Computed values

At the r²SCAN+rVV10 with HSE06 band edges level, a bilayer with WSi₂N₄ on top of Sb₂Te₂Se shows a conduction band discontinuity ΔEc (positive if higher in WSi₂N₄) of 1.423 eV. At the r²SCAN+rVV10 with HSE06 band edges level, a bilayer with HfSeS on top of WSeTe (remark: unreliable, as it has next to no gap) shows a conduction band discontinuity ΔEc (positive if higher in HfSeS) of -1.432 eV. At the r²SCAN+rVV10 with HSE06 band edges level, a bilayer with ZnPS₃ on top of phosphorene shows a conduction band discontinuity ΔEc (positive if higher in ZnPS₃) of 0.499 eV. At the r²SCAN+rVV10 with HSE06 band edges level, a bilayer with PdS₂ on top of MoSeTe shows a conduction band discontinuity ΔEc (positive if higher in PdS₂) of -0.536 eV. At the r²SCAN+rVV10 with HSE06 band edges level, a bilayer with GaGeTe on top of HfSeS shows a conduction band discontinuity ΔEc (positive if higher in GaGeTe) of 0.913 eV. According to r²SCAN+rVV10 with HSE06 band edges, a bilayer with HfNI on top of HfNCl has a conduction band discontinuity ΔEc (positive if higher in HfNI) of 0.274 eV. At the r²SCAN+rVV10 with HSE06 band edges level, a bilayer with ZrSeS on top of SnS₂ shows a conduction band discontinuity ΔEc (positive if higher in ZrSeS) of 0.050 eV. At the r²SCAN+rVV10 with HSE06 band edges level, a bilayer with PdS₂ on top of SnSe₂ shows a conduction band discontinuity ΔEc (positive if higher in PdS₂) of 1.060 eV. According to r²SCAN+rVV10 with HSE06 band edges, a bilayer with WSTe on top of MoTeS (remark: unreliable, as it has next to no gap) has a conduction band discontinuity ΔEc (positive if higher in WSTe) of 1.310 eV. According to r²SCAN+rVV10 with HSE06 band edges, a bilayer with PtSTe on top of InSe has a conduction band discontinuity ΔEc (positive if higher in PtSTe) of 0.287 eV. At the r²SCAN+rVV10 with HSE06 band edges level, a bilayer with MoSTe on top of W₀.₇₅Mo₀.₂₅S₂ shows a conduction band discontinuity ΔEc (positive if higher in MoSTe) of 0.606 eV. According to r²SCAN+rVV10 with HSE06 band edges, WSeS on ZrSSe has a conduction band discontinuity ΔEc (positive if higher in WSeS) of 0.925 eV.